1. pristine amorphous HfO2 surface, reaction Hf* + 2 Al(CH3)3(g) → [2 Al in Hf's place, with 2 CH3 adsorbed]* + Hf(CH3)4(g) at a top Hf atom (originally bonded to 5 O), simulation cell with a 1.19 nm² cross-section parallel to the surface: RPBE//r2SCAN+rVV10 (remark: not checked against measurements; one patch of a glass that a learned potential made; the new atom lies far from the old one's site) reaction energy of the conversion -0.09 eV
2. bare MgO(100) surface, reaction Mg* + SiCl4(g) → [1 Si in Mg's place, with 2 Cl adsorbed]* + MgCl2(g) at a top Mg atom (originally bonded to 5 O), simulation cell with a 1.41 nm² cross-section parallel to the surface: rev-vdW-DF2//r2SCAN+rVV10 (remark: not checked against measurements) reaction energy of the conversion -0.25 eV
3. bare rutile SnO2(110), reaction Sn* + 2 AlCl3(g) → [2 Al in Sn's place, with 2 Cl adsorbed]* + SnCl4(g) at a top Sn atom (originally bonded to 5 O), 1.29 nm² cell: r2SCAN+rVV10 (remark: not checked against measurements; sensitive to the slab's thickness; the new atom lies far from the old one's site) reaction energy of the conversion -4.68 eV
4. pristine amorphous Al2O3 surface, reaction Al* + BBr3(g) → [1 B in Al's place]* + AlBr3(g) at a top Al atom (originally bonded to 3 O), simulation cell with a 1.11 nm² cross-section parallel to the surface: r2SCAN+rVV10 (remark: not checked against measurements; one patch of a glass that a learned potential made) reaction energy of the conversion -1.71 eV
5. bare NiO(100), reaction Ni* + WCl6(g) → [1 W in Ni's place, with 4 Cl adsorbed]* + NiCl2(g) at a top Ni atom (originally bonded to 5 O), 1.38 nm² cell: RPBE//r2SCAN+rVV10 (remark: not checked against measurements; another spin state is close in energy) reaction energy of the conversion -1.98 eV
6. adsorbate-free hexagonal La2O3(0001) surface, reaction La* + SiBr4(g) → [1 Si in La's place, with 1 Br adsorbed]* + LaBr3(g) at a top La atom (originally bonded to 6 O), simulation cell with a 1.20 nm² cross-section parallel to the surface: ωB97M-V//r2SCAN+rVV10 (remark: not checked against measurements) reaction energy of the conversion -1.74 eV
7. bare wurtzite ZnO(10-10), reaction Zn* + TiCl4(g) → [1 Ti in Zn's place, with 2 Cl adsorbed]* + ZnCl2(g) at a top Zn atom (originally bonded to 3 O), 1.34 nm² cell: HSE06-D3(BJ)//r2SCAN+rVV10 (remark: not checked against measurements) reaction energy of the conversion -2.88 eV
8. bare Cu2O(111), reaction Cu* + Al(CH3)3(g) → [1 Al in Cu's place, with 2 CH3 adsorbed]* + Cu(CH3)(g) at a top Cu atom (originally bonded to 1 O), 1.24 nm² cell: RPBE//r2SCAN+rVV10 (remark: not checked against measurements) reaction energy of the conversion -0.92 eV
9. clean α-Fe2O3(01-12) surface, reaction Fe* + NbF5(g) → [1 Nb in Fe's place, with 2 F adsorbed]* + FeF3(g) at a top Fe atom (originally bonded to 5 O), simulation cell with a 1.35 nm² cross-section parallel to the surface: r2SCAN+rVV10 (remark: not checked against measurements) reaction energy of the conversion 0.26 eV
10. adsorbate-free rutile-type TiO2(110), reaction Ti* + WCl6(g) → [1 W in Ti's place, with 2 Cl adsorbed]* + TiCl4(g) at a top Ti atom (originally bonded to 5 O), simulation cell with a 1.15 nm² cross-section parallel to the surface: RPBE//r2SCAN+rVV10 (remark: not checked against measurements; sensitive to the slab's thickness) reaction energy of the conversion -0.49 eV